formula  symmetry  system  functional  theoretical bandgap energy [eV]
Ag3PSe4  Pmn21  (100) surface, thickness t = 15.7 Å  HSE12  2.15